| Crystal | Space group | System | Functional | Remark | Result |
|---|---|---|---|---|---|
| Ga$_{2}$AlAs$_{3}$ | #157 | - | r²SCAN+rVV10 | - | volume per atom 22.6 Å³/atom |
| Cu$_{8}$Ge (100) | #139 | 3.8 Å slab | DFT-LDA | doubtful: it includes the strain energy of another functional's geometry | surface energy σ 1.93 J m⁻² |
| In$_{4}$Se$_{3}$S | - | point defect Vac$_{\mathrm{In}}^{0}$ (site 8 of 8) in a sheet, 32 atoms per supercell | GGA-PBEsol | doubtful | electron affinity χ 5.73 eV |
| MgHg2ZnS4 | R3m | - | SevenNet-l3i5 (machine-learned potential) | - | incompressibility 52 GPa |
| Mg$_{3}$SSe$_{2}$ (001) | #71 | 11.4 Å slab | BEEF-vdW | doubtful: it includes the strain energy of another functional's geometry | surface energy σ 0.70 J m⁻² |
| LuPdSn | #157 | point defect Lu$_{\mathrm{i}}^{0}$, 27 atoms per supercell | HSE03 | - | D(E) averaged from about 0.4 eV below to about 0.4 eV above E$_{F}$ 0.326 states/eV per atom |
| Bi$_{2}$Si$_{3}$O$_{9}$ | #176 | point defect Mn$_{\mathrm{Si}}$, on 1 of 6 sublattice sites | HSE06 hybrid DFT | - | calculated widest band gap in the vicinity of the Fermi level 2.659 eV; calculated E$_{LUMO}$ − E$_{HOMO}$ 2.659 eV; total spin moment m$_{s}$ of the cell 3 μB; largest atomic spin magnetic moment 2.479 μB |
| ZrS$_{2}$Br$_{2}$ | - | point defect Vac$_{\mathrm{S}}^{0}$ (site 1 of 2) in a sheet, 30 atoms per supercell | GGA-PBEsol | doubtful | electron affinity χ 4.68 eV |
| HfZrCN | #156 | point defect P$_{\mathrm{C}}$ (site 1 of 3), 16.7% P-doped | rev-vdW-DF2 | - | D(E) averaged from about 0.4 eV below to about 0.4 eV above E$_{F}$ 0.258 states/eV per atom |
| Ga$_{3}$Al$_{2}$P$_{5}$ | #44 | - | GGA-PBEsol | - | volume per atom 20.3 Å³/atom |
| ZnHfO$_{3}$ | #148 | - | HSEsol | - | calculated bandgap energy 5.68 eV |
| Ge$_{5}$Si$_{2}$C | #6 | point defect P$_{\mathrm{Ge}}$ (site 3 of 5), on 1 of 20 sublattice sites | r²SCAN+SOC | - | D(E) averaged from about 0.4 eV below to about 0.4 eV above E$_{F}$ 0.115 states/eV per atom |